Q: What does HSE06 hybrid DFT give for the V_O× defect (site 1 of 3) in Sr2LaMn2O7 in I4/mmm, tetragonal (48 atoms per supercell, pure elements as reference) (remark: doubtful: it includes the strain energy of another functional's geometry)?
A: The E_f is 2.37 eV.

Q: What does r2SCAN meta-GGA give for the Se_Te defect in strontium tellurite in P2_1/c, monoclinic (substituted fraction x = 1/8)?
A: The ΔE_sub is 0.33 eV.